- Na8Se3O (Pm-3m): LDA (remark: doubtful: it includes the strain energy of another functional's geometry) E$_{mix}$ (ref. Na$_{2}$Se and Na$_{2}$O, both Fm$\bar{3}$m) 70.6 meV atom⁻¹